Calculated properties

Within Boltzmann equation in r2SCAN+U, trigonal CuBe₂CrO₄ [P-3m1, trigonal] (temperature: 300) is found to have a mean width of the phonons, as a share of their frequency, at 300 K by the Boltzmann equation in r2SCAN+U of 0.34 % and a share of the lattice thermal conductivity that is tunnelling between modes at 300 K by the Boltzmann equation in r2SCAN+U of 0.25 %. rhombohedral MgCo₂MnO₆ [R3, rhombohedral] (temperature: 300) was studied in Boltzmann equation in r2SCAN+U, where its mean width of the phonons, as a share of their frequency, at 300 K by the Boltzmann equation in r2SCAN+U equals 0.55 % and its share of the lattice thermal conductivity that is tunnelling between modes at 300 K by the Boltzmann equation in r2SCAN+U equals 0.45 %. Within Boltzmann equation in r2SCAN+U, rhombohedral AlMo(BO₃)₂ [R-3, rhombohedral] (temperature: 300, grain: 20) is found to have a mean width of the phonons, as a share of their frequency, at 300 K by the Boltzmann equation in r2SCAN+U of 0.59 % and a share of the lattice thermal conductivity that is tunnelling between modes at 300 K by the Boltzmann equation in r2SCAN+U of 0.85 %. CuO [P42/m] (temperature: 300, grain: 50) was studied in Boltzmann equation in r2SCAN+U, where its mean width of the phonons, as a share of their frequency, at 300 K by the Boltzmann equation in r2SCAN+U equals 0.92 % and its share of the lattice thermal conductivity that is tunnelling between modes at 300 K by the Boltzmann equation in r2SCAN+U equals 1.61 %. cubic BeCr₂O₄ [Fd-3m, cubic] (temperature: 300) was studied in Boltzmann equation in r2SCAN+U, where its mean width of the phonons, as a share of their frequency, at 300 K by the Boltzmann equation in r2SCAN+U equals 0.36 % and its share of the lattice thermal conductivity that is tunnelling between modes at 300 K by the Boltzmann equation in r2SCAN+U equals 1.19 %. NiPdO2 [I4122] (temperature: 300) was studied in Boltzmann equation in r2SCAN+U, where its mean width of the phonons, as a share of their frequency, at 300 K by the Boltzmann equation in r2SCAN+U equals 0.95 % and its share of the lattice thermal conductivity that is tunnelling between modes at 300 K by the Boltzmann equation in r2SCAN+U equals 0.93 %. Within Boltzmann equation in r2SCAN+U, rhombohedral FeAl(BO₃)₂ [R-3, rhombohedral] (temperature: 300) is found to have a mean width of the phonons, as a share of their frequency, at 300 K by the Boltzmann equation in r2SCAN+U of 0.79 % and a share of the lattice thermal conductivity that is tunnelling between modes at 300 K by the Boltzmann equation in r2SCAN+U of 1.44 %. Within Boltzmann equation in r2SCAN+U, tetragonal MgNiMnF₆ [P-42₁m, tetragonal] (temperature: 300) is found to have a mean width of the phonons, as a share of their frequency, at 300 K by the Boltzmann equation in r2SCAN+U of 2.00 % and a share of the lattice thermal conductivity that is tunnelling between modes at 300 K by the Boltzmann equation in r2SCAN+U of 8.52 %. rhombohedral NiSnO₃ [R3c, rhombohedral] (temperature: 300) was studied in Boltzmann equation in r2SCAN+U, where its mean width of the phonons, as a share of their frequency, at 300 K by the Boltzmann equation in r2SCAN+U equals 1.19 % and its share of the lattice thermal conductivity that is tunnelling between modes at 300 K by the Boltzmann equation in r2SCAN+U equals 1.31 %. Within Boltzmann equation in r2SCAN+U, trigonal Mn₂HfO₆ [P-31m, trigonal] (temperature: 300) is found to have a mean width of the phonons, as a share of their frequency, at 300 K by the Boltzmann equation in r2SCAN+U of 0.70 % and a share of the lattice thermal conductivity that is tunnelling between modes at 300 K by the Boltzmann equation in r2SCAN+U of 1.00 %. Cs4Li3Fe2Cr3O16 [P3] (temperature: 300) was studied in Boltzmann equation in r2SCAN+U, where its mean width of the phonons, as a share of their frequency, at 300 K by the Boltzmann equation in r2SCAN+U equals 14.41 %. Within Boltzmann equation in r2SCAN+U, cubic CdMn₇In₁₆O₃₂ [P-43m, cubic] (temperature: 300, grain: 50) is found to have a mean width of the phonons, as a share of their frequency, at 300 K by the Boltzmann equation in r2SCAN+U of 1.41 %. orthorhombic FeSbO₄ [Cmmm, orthorhombic] (temperature: 300, grain: 20) was studied in Boltzmann equation in r2SCAN+U, where its mean width of the phonons, as a share of their frequency, at 300 K by the Boltzmann equation in r2SCAN+U equals 0.98 % and its share of the lattice thermal conductivity that is tunnelling between modes at 300 K by the Boltzmann equation in r2SCAN+U equals 0.78 %. Within Boltzmann equation in r2SCAN+U, monoclinic Co₂Mn₅O₈ [P2₁, monoclinic] (temperature: 300) is found to have a mean width of the phonons, as a share of their frequency, at 300 K by the Boltzmann equation in r2SCAN+U of 2.20 % and a share of the lattice thermal conductivity that is tunnelling between modes at 300 K by the Boltzmann equation in r2SCAN+U of 15.08 %. orthorhombic MgNiO₂ [Imma, orthorhombic] was studied in Boltzmann equation in r2SCAN+U, where its mean width of the phonons, as a share of their frequency, at 300 K by the Boltzmann equation in r2SCAN+U equals 1.02 %. Within Boltzmann equation in r2SCAN+U, tetragonal CuBeO₂ [P4₂/mmc, tetragonal] (temperature: 300) is found to have a mean width of the phonons, as a share of their frequency, at 300 K by the Boltzmann equation in r2SCAN+U of 0.50 % and a share of the lattice thermal conductivity that is tunnelling between modes at 300 K by the Boltzmann equation in r2SCAN+U of 0.00 %. Within Boltzmann equation in r2SCAN+U, FeAl3O6 [R3] (temperature: 300) is found to have a mean width of the phonons, as a share of their frequency, at 300 K by the Boltzmann equation in r2SCAN+U of 1.02 % and a share of the lattice thermal conductivity that is tunnelling between modes at 300 K by the Boltzmann equation in r2SCAN+U of 2.43 %. Within Boltzmann equation in r2SCAN+U, orthorhombic CuPdO₂ [Pmna, orthorhombic] (temperature: 300) is found to have a mean width of the phonons, as a share of their frequency, at 300 K by the Boltzmann equation in r2SCAN+U of 0.50 % and a share of the lattice thermal conductivity that is tunnelling between modes at 300 K by the Boltzmann equation in r2SCAN+U of 0.00 %. Within Boltzmann equation in r2SCAN+U, tetragonal Ag₄MoO₅ [I-4, tetragonal] (temperature: 300) is found to have a mean width of the phonons, as a share of their frequency, at 300 K by the Boltzmann equation in r2SCAN+U of 12.13 %. Within Boltzmann equation in r2SCAN+U, monoclinic Cs₂Mo₂O₇ [Cc, monoclinic] (temperature: 300) is found to have a mean width of the phonons, as a share of their frequency, at 300 K by the Boltzmann equation in r2SCAN+U of 32.2 %. triclinic NiTiSi₂O₇ [P1, triclinic] (temperature: 300) was studied in Boltzmann equation in r2SCAN+U, where its mean width of the phonons, as a share of their frequency, at 300 K by the Boltzmann equation in r2SCAN+U equals 1.90 % and its share of the lattice thermal conductivity that is tunnelling between modes at 300 K by the Boltzmann equation in r2SCAN+U equals 7.00 %. Within Boltzmann equation in r2SCAN+U, orthorhombic CuPd₃O₄ [Pnnm, orthorhombic] (temperature: 300) is found to have a mean width of the phonons, as a share of their frequency, at 300 K by the Boltzmann equation in r2SCAN+U of 0.46 % and a share of the lattice thermal conductivity that is tunnelling between modes at 300 K by the Boltzmann equation in r2SCAN+U of 0.56 %. orthorhombic CuPtO₂ [Pmna, orthorhombic] (temperature: 300) was studied in Boltzmann equation in r2SCAN+U, where its mean width of the phonons, as a share of their frequency, at 300 K by the Boltzmann equation in r2SCAN+U equals 0.59 % and its share of the lattice thermal conductivity that is tunnelling between modes at 300 K by the Boltzmann equation in r2SCAN+U equals 0.20 %. Within Boltzmann equation in r2SCAN+U, cubic Mg₃VO₄ [Pm-3m, cubic] (temperature: 300) is found to have a mean width of the phonons, as a share of their frequency, at 300 K by the Boltzmann equation in r2SCAN+U of 0.68 % and a share of the lattice thermal conductivity that is tunnelling between modes at 300 K by the Boltzmann equation in r2SCAN+U of 1.31 %. Within Boltzmann equation in r2SCAN+U, MgVO2 [P4/mmm] (temperature: 300) is found to have a mean width of the phonons, as a share of their frequency, at 300 K by the Boltzmann equation in r2SCAN+U of 0.81 % and a share of the lattice thermal conductivity that is tunnelling between modes at 300 K by the Boltzmann equation in r2SCAN+U of 0.47 %. Within Boltzmann equation in r2SCAN+U, orthorhombic LiNiCr(PO₄)₂ [Pmma, orthorhombic] (temperature: 300) is found to have a mean width of the phonons, as a share of their frequency, at 300 K by the Boltzmann equation in r2SCAN+U of 4.45 % and a share of the lattice thermal conductivity that is tunnelling between modes at 300 K by the Boltzmann equation in r2SCAN+U of 10.64 %. Within Boltzmann equation in r2SCAN+U, trigonal Ni₂Ga₂Ge₂O₉ [P-3c1, trigonal] (temperature: 300) is found to have a mean width of the phonons, as a share of their frequency, at 300 K by the Boltzmann equation in r2SCAN+U of 1.56 % and a share of the lattice thermal conductivity that is tunnelling between modes at 300 K by the Boltzmann equation in r2SCAN+U of 6.61 %. Within Boltzmann equation in r2SCAN+U, rhombohedral Zn₇NiO₈ [R3m, rhombohedral] (temperature: 300) is found to have a mean width of the phonons, as a share of their frequency, at 300 K by the Boltzmann equation in r2SCAN+U of 4.62 %. Within Boltzmann equation in r2SCAN+U, tetragonal WBO₄ [I4₁/amd, tetragonal] (temperature: 300) is found to have a mean width of the phonons, as a share of their frequency, at 300 K by the Boltzmann equation in r2SCAN+U of 0.60 % and a share of the lattice thermal conductivity that is tunnelling between modes at 300 K by the Boltzmann equation in r2SCAN+U of 1.00 %. Within Boltzmann equation in r2SCAN+U, tetragonal Fe₂PdF₆ [P4₂/mnm, tetragonal] (temperature: 300, grain: 50) is found to have a mean width of the phonons, as a share of their frequency, at 300 K by the Boltzmann equation in r2SCAN+U of 2.66 % and a share of the lattice thermal conductivity that is tunnelling between modes at 300 K by the Boltzmann equation in r2SCAN+U of 7.76 %. K3Na3Ni4O8 [P1] (temperature: 300) was studied in Boltzmann equation in r2SCAN+U, where its mean width of the phonons, as a share of their frequency, at 300 K by the Boltzmann equation in r2SCAN+U equals 5.00 % and its share of the lattice thermal conductivity that is tunnelling between modes at 300 K by the Boltzmann equation in r2SCAN+U equals 33.78 %. orthorhombic Na₅NiO₄ [Pbca, orthorhombic] (temperature: 300) was studied in Boltzmann equation in r2SCAN+U, where its mean width of the phonons, as a share of their frequency, at 300 K by the Boltzmann equation in r2SCAN+U equals 3.10 % and its share of the lattice thermal conductivity that is tunnelling between modes at 300 K by the Boltzmann equation in r2SCAN+U equals 26.00 %.